First-principles data

Within ωB97M-V/SMD//B3LYP-D4, the intermediate in the aqueous cleavage of the Si-H bond of SiH2(OH)-H by HF (3 further explicit waters, etchant at 1 mol/L, associative path; at this point: adduct) is found to have a bond order (Wiberg) of the Si–H linkage to the departing fragment of 0.89, an IAO charge on the central Si atom of 1.07 e, an intrinsic atomic orbital (IAO) charge of the departing hydrogen of -0.23 e and a new-bond Si–F Wiberg index of 0.42.

the intermediate in the aqueous cleavage of the Si-H bond of Si-H on the dimer of a nine-atom cage cut from Si(100) and capped with H (a cluster model of silicon) by F⁻ with NH4⁺ (3 further explicit waters, etchant at 1 mol/L, its parts already together, associative path; at this point: adduct) was studied in ωB97M-V/SMD//B3LYP-D4, where its bond order (Wiberg) of the Si–H linkage to the departing fragment equals 0.91, its IAO charge on the central Si atom equals 0.34 e, its intrinsic atomic orbital (IAO) charge of the departing hydrogen equals -0.13 e and its new-bond Si–F Wiberg index equals 0.23.

Within ωB97M-V/SMD//B3LYP-D4, the first transition state in the aqueous oxidation of the Si-H bond of Si(OSiH3)2(SiH3)-H (a cluster model of silicon's native oxide) by H2SO5 (3 further explicit waters, etchant at 1 mol/L, its parts already together, multistep oxidation; at this point: Si-O forms and 3 H transfers) is found to have a bond order (Wiberg) of the Si–H linkage to the departing fragment of 0.88, an IAO charge on the central Si atom of 1.15 e, an intrinsic atomic orbital (IAO) charge of the departing hydrogen of -0.17 e and a forming-bond Si–O Wiberg index of 0.39.

Within ωB97M-V/SMD//B3LYP-D4, the second transition state in the aqueous oxidation of the Si-H bond of Si(OSiH3)(SiH3)2-H (a cluster model of silicon's native oxide) by H2O2 with HF (3 further explicit waters, etchant at 1 mol/L, its parts already together, multistep oxidation; at this point: H-O forms, Si-H breaks, O-O breaks and H transfer) is found to have a bond order (Wiberg) of the Si–H linkage to the departing fragment of 0.56, an IAO charge on the central Si atom of 0.84 e and an intrinsic atomic orbital (IAO) charge of the departing hydrogen of -0.16 e.